Calculated properties

We ran SevenNet-l3i5 (machine-learned potential) on the (11-20) surface of delta-WN in P-6m2 (11.5 Å film) and found that its surface formation energy is 1.6 J m-2.

When the monoclinic IrPd$_3$ (010) surface in P2$_1$/m (3.9 Å slab) is calculated with MACE-MPA-0 (machine-learned potential), the surface formation energy is 1.7 J m-2.

We ran PET-OMAD-S (machine-learned potential) on the tetragonal ordered W$_{0.5}$Mo$_{0.5}$Si$_2$ (110) surface in P4/mmm (9.1 Å slab) and found that its surface formation energy is 2.2 J m-2.

We ran DFT-LDA on the monoclinic Ga$_2$AlAs$_2$Sb (010) surface in Cm (8.4 Å slab) (remark: doubtful: it includes the strain energy of another functional's geometry) and found that its surface formation energy is 0.8 J m-2.

When the tetragonal Hf$_3$C$_2$N (001) surface in I4/mmm (20.6 Å slab) is calculated with WC (remark: doubtful: it includes the strain energy of another functional's geometry), the surface formation energy is 2.0 J m-2.

We ran rev-vdW-DF2 on the (100) surface of LiSiNO in Pca21 (7.8 Å film) (remark: doubtful: it includes the strain energy of another functional's geometry) and found that its surface formation energy is 1.8 J m-2.

When the hexagonal ordered Hg$_{0.5}$Zn$_{0.5}$S (10$\bar{1}$0) surface in P6$_3$mc (3.4 Å slab) is calculated with r2SCAN+SOC (remark: doubtful: it includes the strain energy of another functional's geometry), the surface formation energy is 0.2 J m-2.

We ran r2SCAN+rVV10 on the rhombohedral ordered In$_{0.5}$Al$_{0.5}$P (11$\bar{2}$0) surface in R3m (9.9 Å slab) (remark: doubtful: it includes the strain energy of another functional's geometry) and found that its surface formation energy is 0.9 J m-2.

When the cubic CoFe (110) surface in Pm$\bar{3}$m (7.7 Å slab) is calculated with DFT (PBEsol) (remark: doubtful: the cells may differ in a second way, such as a distortion that only some of them made, so their differences needn't come from the stated change), the surface formation energy is 2.2 J m-2.

We ran r2SCAN+rVV10 on the monoclinic ordered PbS$_{0.4}$Se$_{0.6}$ (110) surface in C2/m (12.3 Å slab) (remark: doubtful: it includes the strain energy of another functional's geometry) and found that its surface formation energy is 0.5 J m-2.

We ran PET-OMAD-S (machine-learned potential) on the monoclinic Ta$_5$NbC$_6$ (100) surface in C2/m (14.2 Å slab) and found that its surface formation energy is 3.5 J m-2.

Measurements on Cu (fcc, Fm-3m) find a mean surface energy of 1.7 J/m². When the (311) surface of Cu in Fm-3m (4.3 Å film) is calculated with DFT-LDA, the surface formation energy is 2.1 J m-2.

When the wurtzite indium mononitride (11$\bar{2}$0) surface in P6$_3$mc (3.6 Å slab) is calculated with DFT (PBEsol) (remark: doubtful: it includes the strain energy of another functional's geometry), the surface formation energy is 1.1 J m-2.

When the (001) surface of rock-salt AlAs in Fm-3m (10.5 Å film) is calculated with DFT (PBE) (remark: doubtful: it includes the strain energy of another functional's geometry), the surface formation energy is 0.3 J m-2.

We ran DFT (PBEsol) on the (010) surface of NiSi in Pmmn (8.1 Å film) and found that its surface formation energy is 1.9 J m-2.

When the monoclinic NaHfGa$_8$ (010) surface in C2/m (6.7 Å slab) is calculated with DFT (PBEsol), the surface formation energy is 0.7 J m-2.

We ran DFT (PBE) on the tetragonal germanium(IV) oxide (101) surface (9.7 Å slab) (remark: doubtful: it includes the strain energy of another functional's geometry) and found that its surface formation energy is 1.6 J m-2.

When the matlockite-type BaFCl (100) surface in P4/nmm (11.1 Å slab) is calculated with vdW-DF-cx (remark: doubtful: it includes the strain energy of another functional's geometry), the surface formation energy is 0.6 J m-2.

When the rhombohedral MgNiO$_2$ (11$\bar{2}$0) surface in R$\bar{3}$m (8.9 Å slab) is calculated with PET-OMat-S (machine-learned potential), the surface formation energy is 2.1 J m-2.

When the (111) surface of NiCu2 in Fm-3m (9.5 Å film) is calculated with DFT (PBEsol) (remark: doubtful: it includes the strain energy of another functional's geometry), the surface formation energy is 1.2 J m-2.

We ran DFT (PBEsol) on the rhombohedral ordered Hf$_{0.5}$Zr$_{0.5}$C (10$\bar{1}$0) surface in R$\bar{3}$m (5.7 Å slab) and found that its surface formation energy is 4.0 J m-2.

As measured, Ta (bcc, Im-3m) has a mean surface energy of 2.9 J/m² (best value, extrapolated to 0 K). When the (110) surface of Ta in Im-3m (9.3 Å film) is calculated with DFT (PBEsol), the surface formation energy is 2.6 J m-2.

When the (11-20) surface of HgZnTe2 in R3m (4.4 Å film) is calculated with WC (remark: doubtful: it includes the strain energy of another functional's geometry), the surface formation energy is 0.2 J m-2.

When the tetragonal TiRuNiAl (110) surface in P4mm (8.7 Å slab) is calculated with DFT-LDA (remark: doubtful: it includes the strain energy of another functional's geometry), the surface formation energy is 2.4 J m-2.